Computed values

At the DFT (r2SCAN) level, ordered Ga0.5Al0.5N (space group P3m1) shows a maximum eigenvalue of the hole effective-mass tensor of 3.47 m₀, a hole density-of-states effective mass of 2.75 m₀, a splitting between the top two valence bands at the VBM of 0.00 eV and a smallest energy separation to the next band among states near the valence band maximum of 0.00 eV.